First-principles data

Q: What does PBEsol give for H atoms randomly occupying interstitial sites in CoSi2 in No. 225 (N_defects/N_sites = 12.1/100) (remark: not fully relaxed)?
A: The root-mean-square displacement of the atoms from their lattice sites is 0.11 Å, the largest principal strain against the perfect crystal at equal volume (in any cell, uncertain by up to 2 points) is 1.3 %, the mean number of Si neighbors of an interstitial is 3.9 and the mean number of Co neighbors of an interstitial is 1.

Q: What does r2SCAN ΔSCF give for a native O interstitial in cubic Y2O3 (charge 0, atom: Y with 7 O at 2.25 to 2.43 Å, 2.4 Å from the defect) (remark: such values missed their lab check, which had only other elements)?
A: The core-level Y 3d binding-energy shift (relative to the same site in the perfect crystal) is 0.19 eV, the core-level Y 3d binding-energy shift (relative to the mean over Y's sites in the perfect crystal) is 0.16 eV, the initial-state part of the Y 3d shift (relative to the same site in the perfect crystal) is 0.21 eV and the final-state (screening) part of the Y 3d shift (relative to the same site in the perfect crystal) is -0.02 eV.